YNiZn3 (010) surface (space group P2_1/m, monoclinic), slab thickness = 8.0 Å / HISS / workfunction 3.71 eV